When a shorted capacitor of tetragonal (P4mm) PbZr0.5Ti0.5O3 (001) between Ni-ended NiAl(001) electrodes (16 cation planes thick, ending in (Zr,Ti)O2 below and PbO above, ordered alloy, CsCl-type NiAl strained to fit the film, abrupt single-domain model, polarized away from the top interface, planes counted from the interface that the polarization points away from) is calculated with r²SCAN+rVV10 (remark: not checked against measurements), the out-of-plane polar shift between the cation and anion sublattices at cation layer 13 is 0.37 Å, the out-of-plane polar shift between the cation and anion sublattices at cation layer 14 is 0.29 Å, the out-of-plane polar shift between the cation and anion sublattices at cation layer 15 is 0.36 Å and the out-of-plane polar shift between the cation and anion sublattices at cation layer 16 is 0.24 Å.
We ran r²SCAN+rVV10 on a shorted capacitor of tetragonal (P4mm) BaTiO3 (001) on SrO-ended SrRuO3(001) and under Al(001) (17 cation planes thick, ending in TiO2, cubic perovskite SrRuO3 and fcc Al strained to fit the film, abrupt single-domain model, polarized away from the top interface, reached by spontaneous reversal from the opposite polarity, planes counted from the interface that the polarization points away from) (remark: not checked against measurements; an electrode reconstructed) and found that its out-of-plane polar shift between the cation and anion sublattices at cation layer 13 is 0.15 Å, its out-of-plane polar shift between the cation and anion sublattices at cation layer 14 is 0.14 Å, its out-of-plane polar shift between the cation and anion sublattices at cation layer 15 is 0.15 Å, its out-of-plane polar shift between the cation and anion sublattices at cation layer 16 is 0.14 Å and its out-of-plane polar shift between the cation and anion sublattices at cation layer 17 is 0.11 Å.